DFT results

r2SCAN+rVV10 run on clean Si(111)-2×2 with adatoms, band of the bend of SiH bonded to three Si (2 modes per cell) at the reacting site after the step GeH4(g) → GeH3* + H* (at an adatom and the nearest rest atom (bare Si and bare Si)), 1.5 nm² supercell (remark: the product may have lower forms) finished: harmonic wavenumber of the band's lowest mode = 625 cm-1, harmonic wavenumber of the band's highest mode = 630 cm-1
r2SCAN+rVV10 run on AlMe2Cl adsorbed on hydroxylated monoclinic ZrO2(-111), with 2.3 terminal OH, 2.3 bridging OH and 2.3 H2O per nm², molecular adsorption, coverage 0.75 nm⁻² (remark: not checked against measurements; counts from the monomer, though the vapour can be largely dimers; a bond of the surface opens) finished: adsorption energy (negative if bound) = -2.27 eV
harmonic transition-state theory on RPBE//rev-vdW-DF2 run on splitting of Mo(CO)4* into Mo(CO)3* and CO* on the Mo5Si3(110) surface with silicon as the outermost layer finished: log10 of the forward rate constant in s⁻¹ (200 °C) = 11.9, log10 of the forward rate constant in s⁻¹ (300 °C) = 12.1, log10 of the forward rate constant in s⁻¹ (400 °C) = 12.2, log10 of the backward rate constant in s⁻¹ (300 °C, per site at unit coverages) = 5.1
harmonic transition-state theory on RPBE//rev-vdW-DF2 run on reaction Mo(C6H6)2* → Mo(cyclo[CCHCHCHCHCH])(C6H6)* + H* on Mo/N-terminated β-Mo2N(001) (remark: the reactant is unbound in this method, so this means little) finished: log10 of the forward rate constant in s⁻¹ (200 °C) = 10.4, log10 of the forward rate constant in s⁻¹ (300 °C) = 10.9, log10 of the forward rate constant in s⁻¹ (400 °C) = 11.2